- ScZnRhO$_{4}$ (Imma), +0.75% (100) biaxial strain: r2SCAN (remark: doubtful) average electronic part of the relative permittivity 5.411, n$_{∞}$ (orientational average) 2.326
- CdZrO3 (Pnma), on the lattice of CaZrO3: r2SCAN+D3(BJ)-ATM (remark: without LO-TO splitting) highest Γ-point phonon frequency 741 cm-1